First-principles data

| crystal | space group | system | functional | remark | result |
|---|---|---|---|---|---|
| monoclinic ZrO2 | - | hafnium-tantalum pair (HfZr–TaZr), charge 0, spin 1/2, about C1 symmetry, nucleus: O with 1 Ta at 2.15 Å and 3 Zr at 2.18 to 2.29 Å, 2.15 Å from the atom with the most spin | r2SCAN on HSE06 geometries | - | electric quadrupole interaction constant eQV_zz/h of O-17 -1.10 MHz; site spin magnetisation (Voronoi-cell integration) 0.041 electrons |
| hafnium zirconium oxide HfZrO4 | Pc | tungsten-hydrogen pair (W_Hf–H_i), polar orthorhombic phase, Hf and Zr in alternate (001) planes, charge 0, spin 1/2, about C1 symmetry, nucleus: O with 1 W at 2.12 Å, 2 Zr at 2.16 to 2.30 Å and 1 Hf at 2.26 Å, 2.12 Å from the atom with the most spin | PBEsol on HSE06 geometries | the sign means little, as η is near 1 | electric quadrupole interaction constant eQV_zz/h of O-17 -1.80 MHz |